## unsupported 8-cation-layer (110) slab cleaved from ferroelectric o-HfO2 (Pca21), polar c axis, coverage of 1 NH3 per 36 Å² on each face
r2SCAN+rVV10 results
remark: not checked against measurements; sensitive to the arrangement of H; the k-mesh can miss a band edge
ionisation energy (mean of both faces): 5.75 eV
electron affinity (mean of both faces): 1.48 eV
theoretical band gap (counting any surface states): 4.28 eV